First-principles data

Compound; Case; Method; Remark; Result
dissociation of H2O2 into H⁺ and HO2⁻ in aqueous solution; ligand, in any protonation state: peroxide; r2SCAN-D4/SMD//B3LYP-D4 with no outer waters and a literature proton hydration energy; "the same calculation in ωB97M-V/SMD missed its lab check; the method's mean absolute error on like measurements is 3.4 log units"; acid dissociation exponent at 25 °C 18.8
reaction SiH2Cl2* → SiH2Cl* + Cl* on Co/Si-terminated CoSi(100) precovered with 8.5 Cl per nm²; slab area 1.17 × 10⁻¹⁴ cm² per cell; r2SCAN+rVV10//rev-vdW-DF2; "the same calculation in rev-vdW-DF2 missed its lab check on clean surfaces' barriers; the surface itself rearranges; the layer rearranges into a higher form than its reference, and a lower one may exist; the slab's lower magnetic state isn't used"; reverse Ea relative to isolated adsorbed products 0.93 eV
the aqueous equilibrium [PtCl3(OH)(H2O)2] + Cl⁻ + H⁺ ⇌ [PtCl4(H2O)2] + H2O; -; PBE0-D3(BJ)/SMD//B3LYP-D4 with 12 explicit outer waters; not checked against measurements, and ωB97M-V/SMD's mean absolute error on binding constants is 1.8 log units; decimal logarithm of the equilibrium constant K at 25 °C 2.9
amorphous Ga2O3 (a-Ga2O3); "Ga atom (bonded to 4 O; 3.20 Å from the defect) at an O vacancy holding two H (charge 0; as two H on metals; the missing O was bonded to 3 Ga; nearest metals Ga at 1.8 Å, Ga at 1.8 Å, Ga at 2.5 Å, Ga at 3.1 Å and Ga at 3.5 Å)"; HSE06 on r2SCAN geometries; "such values missed their lab check; a learned potential made the glass"; gallium-71 quadrupolar coupling C_Q 25.1 MHz